Calculated properties

r2SCAN+rVV10 gives Sb_W point defect in suspended monolayer 2H-WSe$_{2}$ (remark: such values missed their lab check) a charge-state transition level (1-/2-) referenced to the VBM of 2.10 eV, a charge-state transition level (1-/2-) under the CBM of -0.40 eV and a charge-state transition energy E(-1/-2) on the absolute vacuum scale of -3.24 eV.
rev-vdW-DF2 gives the reaction Ir(Me-amd)* + O* → Ir(CH3NC(CH3)NCH2)* + OH* on Ir(111) (Me-amd: N,N'-dimethylacetamidinate) (remark: this method missed its lab check) an activation barrier with respect to the separately adsorbed reactants of 1.33 eV.
transition-state theory on optB88-vdW//r2SCAN+rVV10 predicts that the reaction Ru(EtCp)(dmpd) → C14H19Ru* + H* (by C-H scission; Ru(EtCp)(dmpd) = (2,4-dimethylpentadienyl)(ethylcyclopentadienyl)ruthenium) at a full inhibitor layer of aniline (bound by aniline → C6H6N* + ½ H2; 1.9 per nm²), less one molecule per cell, on clean Ru(0001) (10 Pa gas pressure, 1.57 nm² cell) (remark: not checked against measurements; with estimated vibrations) has an Arrhenius activation energy for reaction from the adsorbed state (250 °C) of 0.19 eV, a common logarithm of the forward reaction rate coefficient (per second, from the adsorbed state) at 250 °C of 11.3, a log10 of the backward rate constant (s⁻¹) at 250 °C of 5.6 and a log10 of the reaction probability at 250 °C of 0.0.
ωB97M-V//r2SCAN+rVV10 gives tricarbonyl(cycloheptatriene)molybdenum adsorbed on a full inhibitor layer of acetylacetone (enol) (bound by Hacac + NH2* → C5H7O2* + NH3; 3.4 per nm²), less one molecule per cell, on amorphous Si3N4 with 4.3 NH2 and 4.3 NH per nm² (1.16 nm² cell) (remark: not checked against measurements; one patch of a glass that a learned potential made; the slab has a lower form) a molecular E$_{ads}$, negative for exothermic adsorption of -0.86 eV.
optB88-vdW//rev-vdW-DF2 predicts that cyclo[CH(SiCl$_{3}$)CHCHCHCH]* on Ru/Si-terminated CsCl-type RuSi(110) (remark: the same calculation in rev-vdW-DF2 missed its lab check on binding energies) has a harmonic free energy of adsorption at 10 Pa and 200 °C of 0.15 eV, a harmonic free energy of adsorption at 10 Pa and 300 °C of 0.45 eV and a harmonic free energy of adsorption at 10 Pa and 400 °C of 0.75 eV.
r2SCAN gives a Ga atom (bonded to 5 O; to 4 O without the defect; 3.09 Å from the defect) at an O vacancy (charge +2; the missing O was bonded to 3 Ga; nearest metals Ga at 1.9 Å, Ga at 2.1 Å, Ga at 2.3 Å, Ga at 3.0 Å and Ga at 3.1 Å) in amorphous Ga$_{2}$O$_{3}$ (a-Ga$_{2}$O$_{3}$) (remark: not checked against measurements; a learned potential made the glass; includes a lasting rearrangement of the glass; without the cell's charged background, about 0.2 eV higher per unit of positive charge; with the core hole its sign may differ) an initial-state Ga 1s core-level shift (CLS) from the mean Ga binding energy in the defect-free film of 0.14 eV and a Ga 1s binding energy shift without final-state effects, relative to the same atom in the absence of the defect of -0.10 eV.
optB88-vdW//rev-vdW-DF2 predicts that the bond scission of adsorbed (CH3)2NNH2 that gives CH3N(CH2)NH2* and H* on rhodium (111) (remark: not checked against measurements) has a ΔE$_{rxn}$ (species adsorbed separately) of -0.17 eV.
r2SCAN+rVV10 gives N,N'-diisopropyl-N'',N''-dimethylguanidine adsorbed on hydroxylated α-Al2O3(0001), with 15.3 bridging OH per nm² (coverage 0.73 × 10¹⁴ cm⁻², molecular state) a q$_{ads}$ (Bader, net) of 0.02 e and a change in vacuum level on adsorption of 0.03 eV.
PBEsol ΔSCF on r2SCAN+rVV10 geometries gives a surface Si atom (bonded to H and 2 Si, and to Cl of the adsorbate; level with the adsorbate-free surface's top heavy atom) beside reacted InCl3 (inserted into a surface Si-Si bond) on Si(100)-(2×1), with one H on each dimer atom (coverage 0.85 per nm²) (remark: its lab check passed, but had no case like this; other products may be lower) an E$_{B}$(Si 2p3/2) (adsorbate-free surface E$_{vac}$ = 0, calibrated to one experimental line) of 105.12 eV and a ΔE$_{B}$(Si 2p3/2) relative to the substrate line of 1.13 eV.
HSE06 ΔSCF on r2SCAN+rVV10 geometries predicts that a surface O atom (bonded to 2 H and Zr; donating an H bond to N; 0.7 Å above the adsorbate-free surface's top heavy atom) beside reacted benzotriazole (split into C6H4N3 (on Zr) and H (on O)) on hydroxylated ($\bar{1}$11) face of monoclinic-phase ZrO$_{2}$ bearing 4.5 bridging OH groups per square nanometer (θ = 0.75 nm⁻²) (remark: its lab check passed, but had no case like this; other products may be lower) has an E$_{B}$(O 1s) (adsorbate-free surface E$_{vac}$ = 0, calibrated to one experimental line) of 537.54 eV and a ΔE$_{B}$(O 1s) relative to the substrate line of 2.91 eV.
r2SCAN gives an In atom (bonded to 4 O; to 5 O without the defect; 2.47 Å from the defect) at an O vacancy (charge +2; the missing O was bonded to 2 In and 2 Zn; nearest metals In at 2.5 Å, Zn at 2.6 Å, Zn at 2.6 Å, Zn at 2.6 Å and In at 2.7 Å) in amorphous 5:1:6 indium-gallium-zinc oxide (remark: such values missed their lab check, which had only other elements; a learned potential made the glass) a ¹¹⁵In NMR quadrupolar coupling parameter C_Q of 389 MHz and an asymmetry parameter of the nuclear quadrupole interaction of 0.52.
LAK on r2SCAN geometries gives an O atom (bonded to 2 In and 1 Ga; 3.28 Å from the defect) at an O vacancy holding one H (charge -1; as H on metal; the missing O was bonded to 2 In and 1 Ga; nearest metals Zn at 1.7 Å, In at 2.0 Å, In at 2.5 Å, Zn at 3.0 Å and Ga at 3.5 Å) in a-InGaZnO$_{4}$ model prepared by cooling at 270 K/ps (remark: such values missed their lab check; a learned potential made the glass; it may ionize in a larger cell; metals trap two of the electrons, and in HSE06 such forms are almost never as stable as charge +1) a ¹⁷O QCC (C_Q) of 5.21 MHz.
LAK on r2SCAN geometries gives an O atom (neighbours Ga at 1.84 Å (which has 5 O), Zn at 2.00 Å (5 O), In at 2.20 Å (5 O), In at 2.20 Å (6 O); 2.96 Å from the defect) at an O vacancy (charge +1; the missing O was bonded to 2 In and 2 Ga; nearest metals In at 2.0 Å, In at 2.4 Å, Ga at 2.4 Å, Ga at 2.7 Å and Zn at 3.1 Å) in amorphous In-Ga-Zn oxide (In:Ga:Zn = 2:3:1) (remark: a learned potential made the glass; it may ionize in a larger cell; this form is never the stable one in HSE06) a s-projected atomic spin population (PAW sphere) of 0.006 electrons and a p-projected spin density integrated over the atomic PAW sphere of 0.038 electrons.
r2SCAN-D4//PBE0-D3(BJ) gives the gas-phase reaction RuCp(allyl)(CO) + H2 → RuCpH(CO) + propene (remark: not checked against measurements) a ΔH$_{rxn}$ at 298 K of 134.8 kJ/mol.
optB88-vdW//rev-vdW-DF2 predicts that SiBr$_{2}$I$_{2}$ adsorbed on C49 TiSi$_{2}$(021) with Si termination (a < c < b setting) (remark: the same calculation in rev-vdW-DF2 missed its lab check on binding energies; some starts fell apart, so it may be short-lived) has a harmonic free energy of adsorption at 10 Pa and 200 °C of 0.69 eV, a harmonic free energy of adsorption at 10 Pa and 300 °C of 0.96 eV and a harmonic free energy of adsorption at 10 Pa and 400 °C of 1.23 eV.
transition-state theory on RPBE//r2SCAN+rVV10 gives the reaction CH3* + H* → CH4(g) (recombinative desorption) at two bonded surface atoms (Ge-CH3 and Ge-H) on H-terminated Ge(110) except at the reaction site (1.36 nm² supercell) (remark: r2SCAN+rVV10 missed its lab check on barriers; a higher saddle may lie on the way; the surface rearranged as it relaxed) a log10 of the rate constant in s⁻¹ at 300 °C of -6.6, a log10 of the rate constant in s⁻¹ at 400 °C of -3.6 and a log10 of the rate constant in s⁻¹ at 500 °C of -1.4.